Calculated properties

With r2SCAN+rVV10, we obtain for polar orthorhombic (Pca21) ZrO2 with N on 3.12% of the anion sites and compensating vacancies on 1.56% of the O sites ((111) film at 0% biaxial strain, Zr32O61N2 cell, uniform polarization reversal through the tetragonal structure) (remark: not checked against measurements) a switching barrier of 32.8 meV per formula unit, an energy of the reversed state relative to the start, with the dopants left in place of 12.2 meV per formula unit, a spontaneous polarization (half the charge switched along c) of 48.9 μC/cm² and a spontaneous polarization (normal to the film) of 28.5 μC/cm².
With DFT (LDA), we obtain for polar orthorhombic (Pca21) Hf0.5Zr0.5O2 with Al on 12.5% of the cation sites and W on 6.25% of the cation sites (stress-free, one quasi-random Hf13Zr13Al4W2O64 cell, uniform polarization reversal with oxygen crossing the cation planes, through Pbcm) (remark: not checked against measurements) a switching barrier of 141.1 meV per formula unit, an energy of the reversed state relative to the start, with the dopants left in place of -0.7 meV per formula unit and a spontaneous polarization (half the charge switched along c) of 77.3 μC/cm².
With DFT-r2SCAN, we obtain for HfO2 (polar orthorhombic Pca2₁) doped with Gd on 12.5% of the cation sublattice and charge-balanced by vacancies on 3.12% of O sites ((001) thin film, in-plane biaxial strain -2%, one Hf28Gd4O62 quasirandom supercell, homogeneous ferroelectric switching along the Pbcm path in which O²⁻ penetrates the cation planes) (remark: not checked against measurements) a switching barrier of 192.7 meV per formula unit, an energy of the reversed state relative to the start, with the dopants left in place of 27.5 meV per formula unit and a spontaneous polarization (half the charge switched along c) of 70.5 μC/cm².
With DFT-PBEsol, we obtain for wurtzite AlN with Si on 6.25% of the cation sites and compensating vacancies on 2.08% of the cation sites ((0001) film at -3% biaxial strain, one quasi-random Al44Si3N48 cell, uniform polarization reversal through the layered hexagonal structure) (remark: not checked against measurements) a switching barrier of 599.9 meV per formula unit, an energy of the reversed state relative to the start, with the dopants left in place of -0.2 meV per formula unit and a spontaneous polarization (half the charge switched along c) of 150.7 μC/cm².
With DFT-r2SCAN, we obtain for w-AlN:Y with Y at 33.3% of cation sites (+3% biaxially strained (0001) film, disorder represented by a single Al32Y16N48 SQS, concerted polarization flip through the flat-layered hexagonal structure) (remark: not checked against measurements) a switching barrier of 197.5 meV per formula unit and an energy of the reversed state relative to the start, with the dopants left in place of 0.7 meV per formula unit.